DFT results

lithium palladium antimonide (LiPd2Sb) [Fm-3m, #225] / DFT (r2SCAN) / volumetric mass density 8.97 g cm⁻³ / E_coh 3.69 eV per atom / density of states at the Fermi level 0.38 per eV per atom
Lu2SbI2 [P-3m1, #164] / r²SCAN+rVV10 / volumetric mass density 7.42 g cm⁻³ / E_coh 4.30 eV per atom / density of states at the Fermi level 0.271 per eV per atom
TcAsS [P-1, #2] / DFT (r2SCAN) / volumetric mass density 6.08 g cm⁻³ / E_hull (compound itself excluded from the hull) 187 meV atom⁻¹ / E_coh 4.37 eV per atom / density of states at the Fermi level 0.19 per eV per atom
vanadium arsenide (VAs2) [C2/m, #12] / DFT (r2SCAN) / volumetric mass density 6.94 g cm⁻³ / E_hull (compound itself excluded from the hull) 7 meV atom⁻¹ / E_coh 3.90 eV per atom / density of states at the Fermi level 0.13 per eV per atom
ScTiNbO6 [P42nm] / DFT (r2SCAN) / volumetric mass density 4.58 g cm⁻³ / E_hull (compound itself excluded from the hull) 35 meV atom⁻¹ / E_coh 6.89 eV per atom
Na2H2O [P21/m, #11] / r²SCAN+rVV10 / volumetric mass density 1.85 g cm⁻³ / E_hull (compound itself excluded from the hull) 27 meV atom⁻¹ / E_coh 2.93 eV per atom
ruthenium phosphide (Ru2P) [Pnma, #62], nonmagnetic calculation / DFT (r2SCAN) / volumetric mass density 9.82 g cm⁻³ / E_coh 5.77 eV per atom / density of states at the Fermi level 0.674 per eV per atom; vs lab value: Ru2P (Pnma): density 9.855 g/cm³ (x-ray)
rhenium telluride (ReTe2) [P-1, #2] / rev-vdW-DF2 / volumetric mass density 9.52 g cm⁻³; vs lab value: ReTe2 (orthorhombic, Pbca): density 9.712 g/cm³ (X-ray density)
Li2ZnGeO4 [Cmc21] / DFT (r2SCAN) / volumetric mass density 4.18 g cm⁻³ / E_coh 4.52 eV per atom
ZnMnF4 [P-4m2] / r²SCAN+U / volumetric mass density 4.74 g cm⁻³
β-CdO2H2 / r²SCAN+rVV10 / volumetric mass density 5.02 g cm⁻³ / E_hull (compound itself excluded from the hull) -20 meV atom⁻¹; vs lab value: density 4790 kg/m³ (trigonal, 288 K)
TlF-I / rev-vdW-DF2 / volumetric mass density 8.48 g cm⁻³; vs lab value: TlF (Pbcm): density 8.4 g/cm³
kotoite-type Cd3B2O6 / DFT (r2SCAN) / volumetric mass density 5.83 g cm⁻³ / E_hull (compound itself excluded from the hull) -11 meV atom⁻¹ / E_coh 4.89 eV per atom
thallium bismuth fluoride (TlBiF4) [R-3m, #166] / r²SCAN+rVV10 / volumetric mass density 7.53 g cm⁻³ / E_coh 3.78 eV per atom
Ti3N2H [Immm] / DFT (r2SCAN) / volumetric mass density 5.08 g cm⁻³ / E_hull (compound itself excluded from the hull) 33 meV atom⁻¹ / E_coh 5.82 eV per atom / density of states at the Fermi level 0.44 per eV per atom
strontium molybdenum nitride (SrMo2N2) [R-3m, #166] / DFT-PBEsol / volumetric mass density 7.82 g cm⁻³ / density of states at the Fermi level 0.42 per eV per atom
orthorhombic CaCl2 [Pnnm, #58] / r²SCAN+rVV10 / volumetric mass density 2.24 g cm⁻³ / E_hull (compound itself excluded from the hull) 10 meV atom⁻¹ / E_coh 4.41 eV per atom; vs lab value: density 2.1 g/cm³ (298 K), cohesive energy 4.202 eV per atom
CaSrH2Br2 [P4mm, #99] / DFT (r2SCAN) / volumetric mass density 3.87 g cm⁻³ / E_coh 3.42 eV per atom
tin chloride (SnCl3) [P312, #149] / r²SCAN+rVV10 / volumetric mass density 3.46 g cm⁻³ / E_hull (compound itself excluded from the hull) 21 meV atom⁻¹ / E_coh 3.03 eV per atom
La-Ru-Ir-Be compound LaRuIrBe2 [I4mm, #107] / DFT (r2SCAN) / volumetric mass density 9.35 g cm⁻³ / E_coh 5.32 eV per atom / density of states at the Fermi level 0.273 per eV per atom
CrPSe3 [C2/m] / DFT (r2SCAN) / volumetric mass density 4.42 g cm⁻³ / E_hull (compound itself excluded from the hull) 71 meV atom⁻¹ / E_coh 3.30 eV per atom
In2TeSe2 [I41md, #109] / r²SCAN+rVV10 / volumetric mass density 5.04 g cm⁻³ / E_hull (compound itself excluded from the hull) 7 meV atom⁻¹ / E_coh 3.22 eV per atom
K3AlF6 [P21/c], no spin / r²SCAN+rVV10 / volumetric mass density 2.83 g cm⁻³ / E_coh 4.66 eV per atom
praseodymium osmium boride (PrOs2B2) [Fddd, #70] / DFT (r2SCAN) / volumetric mass density 11.86 g cm⁻³ / E_hull (compound itself excluded from the hull) -55 meV atom⁻¹ / density of states at the Fermi level 0.35 per eV per atom